[PBE+D3(BJ)] Bi2Sb2SeTe5 [Cm]: a-axis lattice constant = 7.427 Å, lattice constant b = 4.288 Å, c lattice constant = 19.94 Å
[DFT-PBE] ZnMgSSe [P3m1], Fe dopant on a Zn site (site 3 of 4), dopant: Fe, 25%: a-axis lattice constant = 4.031 Å, c lattice constant = 26.47 Å, average nearest-neighbor distance at the 4-coordinate dopant site = 2.438 Å, volume change per atom = -0.370 %